Computed values

Task: estimate the DFT (LDA) result for a 2D form of monoclinic SnSSe (P2$_1$/m) (1 layer).
Answer: electron affinity 5.55 eV